First-principles data

PBEsol run on ordered Cd0.2Mg0.8Se0.8Te0.2 (Imm2, #44) finished: volume = 27.8 Å³ per atom
r2SCAN run on ordered Cs0.5K1.5AuBi (Pm, #6) finished: energy of formation = -0.52 eV per atom
r²SCAN+D3(BJ) run on monoclinic indium monoselenide (remark: doubtful: two programs disagree under rev-vdW-DF2) finished: lattice constant c = 4.760 Å
PBEsol run on Rb3CdH5 (I4/mcm, #140), (001)-plane biaxial strain: +2.4% finished: lowest optical phonon at the zone centre (negative if imaginary) = 25.42 cm⁻¹, mean electronic relative permittivity = 3.188, long-wavelength refractive index (mean over directions) = 1.785, birefringence (extraordinary less ordinary index) = 0.024
LDA run on TiHfO4 (I41/a) finished: lowest optical phonon at the zone centre (negative if imaginary) = 112.8 cm⁻¹
r2SCAN run on RbMgAuSe2 (Cmme, #67) finished: lowest optical phonon at the zone centre (negative if imaginary) = 29.69 cm⁻¹, mean electronic relative permittivity = 4.661, long-wavelength refractive index (mean over directions) = 2.159
r²SCANh run on LaSnN2I (P2_1/m, #11), under 2 GPa pressure finished: calculated band gap = 1.86 eV
LDA run on MgCuZn2 (I-4m2, #119) finished: density of states within about 0.2 eV of the Fermi level = 0.236 states/eV per atom, mean Fermi velocity = 11.44 10⁵ m/s
PBEsol run on InBiO2 (P63/mmc) finished: energy of formation = -1.25 eV per atom
Stillinger-Weber (force field) run on ordered CdS0.2Se0.2Te0.6 (R3m, #160), under uniaxial strain of +0.8% in the [0001] direction (remark: without LO-TO splitting) finished: top optical phonon = 337 cm⁻¹
MACE-MPA-0 (machine-learned potential) run on KBaTi2O6 (Pmm2) finished: bulk modulus = 102 GPa
SCAN run on NbPtAl2 (P4/mmm), -1.5% uniaxial strain along [001] (remark: doubtful: it relaxed to a cell whose proportions differ from the given one's by over 8%) finished: density of states within about 0.2 eV of the Fermi level = 0.401 states/eV per atom, mean Fermi velocity = 5.886 10⁵ m/s, energy relative to the unstrained cell = 1.488 meV/atom, uniaxial stress, positive in tension = -1.957 GPa
LDA run on CaMgAl4 (F-43m, #216) finished: volume = 19.2 Å³ per atom
r2SCAN run on WCu2Al (P4/mmm, #123) finished: energy of formation = 0.05 eV per atom
r2SCAN run on ordered Mg0.5Zn0.5CN2 (R-3m, #166), 2/2 superlattice finished: mean lattice thermal conductivity at 300 K = 5.977 W/(m K), lattice thermal conductivity across the c axis at 300 K = 6.427 W/(m K), lattice thermal conductivity along the c axis at 300 K = 5.078 W/(m K), mean lattice thermal conductivity at 300 K with a single isotope of each element = 6.022 W/(m K)
PBEsol run on Pb4HgZnTe6 (P3m1) finished: volume = 39.5 Å³ per atom
EAM (force field) run on Ni4PdPt3 (I4/mmm, #139) finished: volume = 12.7 Å³ per atom
PBEsol run on AgAuZnCl4 (I-4, #82) finished: mean electron mass = 0.33 electron masses
r²SCAN+rVV10 run on KrH2 (P4_2/mnm, #136) (remark: doubtful) finished: lowest optical phonon at the zone centre (negative if imaginary) = -44.97 cm⁻¹
r2SCAN run on BaSrZrS4 (P2_1/m, #11) finished: mean distance from the Zr site to its 4 nearest neighbours = 2.392 Å
HSE06 run on NaBa2AgBr6 (R3), at 0.5 GPa finished: calculated smallest direct gap = 4.368 eV
LDA run on BaPt2Ni (R-3m, #166) finished: energy of formation = -0.42 eV per atom
HSE06 run on Co2NiAl (P4/mmm), at 3 GPa finished: net moment = 0.84 μB per atom
vdW-DF-cx run on IrAg2CuAl4 (P3m1, #156), under uniaxial strain of +1.6% in the [11-20] direction finished: density of states within about 0.2 eV of the Fermi level = 0.238 states/eV per atom
r2SCAN run on bismuth oxysulfide (Pnnm, #58), under uniaxial strain of -0.5% in the [001] direction (remark: without LO-TO splitting) finished: top optical phonon = 548 cm⁻¹
SOGGA run on Lu3Zr (Pm-3m) (remark: without LO-TO splitting) finished: top optical phonon = 135 cm⁻¹
Stillinger-Weber (force field) run on Cd7S4Se3 (R3m) (remark: without LO-TO splitting) finished: top optical phonon = 372 cm⁻¹
PBEsol+D3 run on Li2O (Fm-3m), +2.4% uniaxial strain along [110], other dimensions held finished: energy relative to the unstrained cell = 2.422 meV/atom, uniaxial stress, positive in tension = 3.958 GPa
PBEsol run on Mo6PtAg (Pm-3, #200) finished: density of states within about 0.2 eV of the Fermi level = 0.826 states/eV per atom
r2SCAN run on CaBi2O6 (P-31m, #162) finished: energy of formation = -1.48 eV per atom
PBEsol run on barium gallate (P2_1, #4) finished: transverse speed of sound in a polycrystal = 2.539 km/s, elastic Debye temperature = 338.4 K
r2SCAN run on ordered TlAuSe1.5S0.5 (Amm2, #38), under uniaxial strain of +1.2% in the [010] direction finished: density of states within about 0.2 eV of the Fermi level = 0.046 states/eV per atom, energy relative to the unstrained cell = 0.315 meV/atom, uniaxial stress, positive in tension = 0.316 GPa